Simulation summary

PBEsol, fully quasi-harmonic run on ThPrB₄C₄ in P4/m finished: mean linear thermal expansion coefficient at room temperature (full QHA, PBEsol) = 5.1 ppm/K
PBEsol, fully quasi-harmonic run on ZnPdPt2O6 in Cmmm finished: mean linear thermal expansion coefficient at room temperature (full QHA, PBEsol) = 6.3 ppm/K
PBEsol, fully quasi-harmonic run on TaO in Pm-3m finished: mean linear thermal expansion coefficient at room temperature (full QHA, PBEsol) = 5.3 ppm/K
PBEsol run on YPdP in P63/mmc finished: mean linear thermal expansion coefficient at room temperature (full QHA, PBEsol) = 10.0 ppm/K, absolute ratio of negative- to positive-Grüneisen mode contributions to thermal expansion at room temperature (PBEsol) = 2 %